At the PBEsol+D3(BJ) level, MgHg2Zn2S5 (space group Imm2, No. 44) shows an E_f of -0.76 eV atom⁻¹.
According to r²SCAN+SOC, LaYPtRh (space group Amm2, No. 38) has an E_f of -1.04 eV atom⁻¹.
At the r²SCAN level, Fe5Ni (space group P4/mmm) (remark: not the ground state) shows an E_f of 0.01 eV atom⁻¹.
At the HSE level, Fe8CoNi3 (space group C2/m, No. 12) shows an E_f of -0.19 eV atom⁻¹.